First-principles data

ωB97M-V/SMD//B3LYP-D4 predicts that the second TS in the aqueous Cd-Te bond-breaking reaction between HF and the Cd(OH)(H2O)2-TeH cluster model of CdTe (3 further explicit waters, etchant at 1 mol/L, a path on which the metal first binds the new group; at this point: Cd-O forms and Cd-Te breaks) has a Wiberg bond order (WBO) of the cadmium–tellurium bond to the leaving group of 0.06, a partial charge on the central Cd from IAO population analysis of 1.57 e, an IAO-derived partial atomic charge on the Te being displaced of -0.75 e and a Wiberg index for the partially formed Cd-O bond of 0.07.